anosovite-type Ta3N5, Ti on the Ta site, multiplicity 4, Wyckoff letter c, fractional position 0, 0.2, 0.25; r2SCAN with HSE06 band edges; E(3+/−) - E_VBM 0.85 eV; E_CBM - E(3+/−) 1.38 eV
Al2K3As3 (space group P21/m, No. 11), C on the As site, reduced coordinates (0.31, 0.25, 0.47), position 2e; HSE06 (remark: further charges may be stable); E(0/−) - E_VBM 0.52 eV; E_CBM - E(0/−) 1.57 eV
monoclinic CaGe2O5, Ca on the Ge site, at (0, 0, 0), Wyckoff 4a; DD-RSH-CAM; E(2+/−) - E_VBM 1.98 eV; E_CBM - E(2+/−) 4.38 eV; E(−/2−) - E_VBM 3.03 eV; E_CBM - E(−/2−) 3.34 eV
Ga2TeS2 (space group Cc, No. 9), N on the S site, at (0.03, 0.41, 0.11), Wyckoff 4a; r2SCAN+rVV10 with HSE06 band edges (remark: further charges may be stable); E(0/−) - E_VBM 0.25 eV; E_CBM - E(0/−) 2.27 eV
zincite (ZnO), Pd on the Zn site; r2SCAN with HSE06 band edges; E(+/0) - E_VBM 1.45 eV; E_CBM - E(+/0) 1.08 eV; E(0/−) - E_VBM 2.46 eV; E_CBM - E(0/−) 0.07 eV
Hf3CeO8 (space group P1, No. 1), Al on the Hf site, at (0.48, 0.51, 0.95), Wyckoff 1a; HSE06; E(3+/−) - E_VBM 1.13 eV; E_CBM - E(3+/−) 2.53 eV
ilmenite-type CuVO3 (space group R-3), interstitial H; r2SCAN with HSE06 band edges; E(+/0) - E_VBM 0.95 eV; E_CBM - E(+/0) 0.50 eV; E(0/−) - E_VBM 1.44 eV; E_CBM - E(0/−) 0.01 eV
AcCl3 (space group P63/m, No. 176), Cu in an interstitial position; r2SCAN+rVV10 with HSE06 band edges (remark: further charges may be stable); E(2+/+) - E_VBM 1.22 eV; E_CBM - E(2+/+) 5.15 eV; E(+/−) - E_VBM 5.46 eV; E_CBM - E(+/−) 0.91 eV